DFT results

K<sub>2</sub>CsI<sub>2</sub>Br in #71 | GGA-PBEsol | ΔE<sub>f</sub> -1.71 eV per atom
YScAl2N4 in C2/m | GGA-PBEsol | min. optical phonon freq. at Γ (imag. as negative) 187.8 1/cm | relative permittivity ε<sub>r</sub> (electronic contribution, averaged over directions) 8.138 | polarization-averaged long-wavelength refractive index 2.853
Sn<sub>5</sub>Ge<sub>4</sub>C<sub>3</sub> in #156 | r²SCAN | ρ 6.329 g/cm^3 | mean nearest-neighbor separation 2.320 Å | length of lattice vector a 3.268 Å | c-axis lattice parameter 26.10 Å | mean bond length between the C site and its 4 nearest neighbours 2.060 Å
NiAlPSe in R3m | PET-OMat-S (machine-learned potential) | average volume per atom 19.8 Å³/atom